r²SCAN+rVV10 gives UHSeS (R3m, #160) an other spins edge below the valence band top of 0.79 eV and an other spins edge above the conduction band bottom of 0.68 eV.
r2SCAN gives AcRu2Si2 (I4/mmm, #139) a plasma frequency of 3.93 eV, a rms Fermi velocity of 6.07 ×10⁵ m/s, a resistivity times mean free path of 19.8 ×10⁻¹⁶ Ω m², a lowest plasma frequency of 3.21 eV, a highest plasma frequency of 5.07 eV and a resistivity times mean free path along best axis of 12.1 ×10⁻¹⁶ Ω m².
r2SCAN gives UPtGa (P-62m, #189) a bulk modulus of 126 GPa.
r2SCAN gives Zr6MnSn2 (P-62m) a sizes of spin moments (with spin-orbit coupling, Mn) of 2.92 μB and a net spin moment (with spin-orbit coupling) of 2.71 μB per formula unit.
r²SCAN shifted to the HSE06 gap gives LaIrH6 (R-3m, #166) a refractive index at 589 nm (across c) of 2.55 and a refractive index at 589 nm (along c) of 2.87.
r2SCAN predicts that Sc4SnCSb (Cmcm) has an electrons per atom (filled shells, C 2p) of 3.5, a band centre from the Fermi level (filled shells, C 2p) of -3.17 eV, an electrons per atom (filled shells, Sb 5s) of 1.6, a band centre from the Fermi level (filled shells, Sb 5s) of -10.16 eV, an electrons per atom (filled shells, Sb 5p) of 4.0 and a band centre from the Fermi level (filled shells, Sb 5p) of -3.38 eV.
r2SCAN predicts that MgZnSeS (P3m1, #156) has an electron mass (in the ab plane) of 0.20 m_e and an electron mass (along c) of 0.24 m_e.
r2SCAN gives Ni2Si (P4/nmm, #129) a permittivity at 633 nm (ε1) of -1.1 and a permittivity at 633 nm (ε2) of 19.
HSE06 predicts that AgIn(SeO4)2 (R-3, #148) has a calculated least direct gap of 3.91 eV and a calculated band gap with spin-orbit coupling of 3.63 eV.
r2SCAN gives Sr3AcRhO6 (R-3c, #167) an electron density of states mass of 13 m_e, an effective density of conduction states at 300 K of 1.2e+21 per cm³, a distance to the next conduction band of 0.00 eV, a hole mass of 3.5 m_e, a hole density of states mass of 7.0 m_e and an effective density of valence states at 300 K of 4.6e+20 per cm³.
r²SCAN+rVV10 gives NaLiPuBr6 (P-31c) a site moments (Pu) of 4.02 μB and a site moments (Br) of -0.04 μB.
r2SCAN predicts that NbO2 (P-1, #2) has a states at the Fermi level per eV per atom of its element (Nb 4d) of 0.58 and a states at the Fermi level per eV per atom of its element (O 2p) of 0.049.